Within B1WC, ScTlSSe (space group P-6m2) is found to have a calculated bandgap energy of 1.4 eV.
Mg<sub>2</sub>SCl<sub>2</sub> (space group R-3m) was studied in PET-OMat-S+D3(BJ) (machine-learned potential), where its lowest q = 0 optical phonon frequency ν<sub>opt</sub> (minus sign if imaginary) equals 103.1 cm^-1, its isotropic average of the lattice thermal conductivity tensor at 300 K equals 6.471 W/m-K, its in-plane (⊥ c) lattice thermal conductivity at 300 K equals 9.171 W/m-K, its κ<sub>L</sub> along the c axis at 300 K equals 1.069 W/m-K and its directionally averaged lattice thermal conductivity at 300 K without isotope scattering equals 6.612 W/m-K.
ordered Cs<sub>0.5</sub>Na<sub>0.5</sub>SnCl<sub>3</sub> (space group R3) was studied in PBEsol, where its atomic volume equals 31 Å³ per atom.
Within PET-OMAD-S (machine-learned potential), SnGePb4 (space group P3m1) (remark: without LO-TO splitting) is found to have a highest optical phonon frequency at Γ of 223 cm^-1.
Sn<sub>7</sub>Se<sub>5</sub>Te<sub>2</sub> (space group R-3m) (+4.5% shear deformation between [11-20] and [0001]) was studied in PBEsol, where its lowest q = 0 optical phonon frequency ν<sub>opt</sub> (minus sign if imaginary) equals -26.99 cm^-1.
Within HSE06, sodium tetrafluoroaurate(III) (space group I4/mcm) is found to have a lattice constant a of 5.717 Å, a c-axis lattice parameter of 10.57 Å, a crystal density of 5.692 g/cm^3 and an average nearest-neighbour interatomic distance of 2.018 Å. In experiments on it, a = 5.64, c = 10.49 Å (KBrF4 type, X-ray powder diffraction) and the density is 5.88 g/cm³ (KBrF4 type, powder, X-ray density).
Within PET-OMat-S (machine-learned potential), BaPt<sub>3</sub> (space group R-3m) is found to have an atomic volume of 25 Å³ per atom.
ordered In<sub>0.2</sub>Ga<sub>0.4</sub>Al<sub>0.4</sub>Sb (space group Cm) was studied in PET-OMat-S (machine-learned potential), where its atomic volume equals 31 Å³ per atom.
Within PBEsol, ScGaWO6 (space group P-31c) is found to have a θ<sub>D</sub>^el of 543.3 K.
MgTlAs (space group P4/nmm) was studied in PBEsol, where its ΔH<sub>f</sub> equals -0.3 eV atom⁻¹.
Within PBEsol, Ti<sub>3</sub>Zn (space group P6<sub>3</sub>/mmc) is found to have an atomic volume of 16 Å³ per atom.
Within r2SCAN+rVV10, TiHfTaGe<sub>6</sub> (space group P2) is found to have a calculated bandgap energy of 0.0 eV.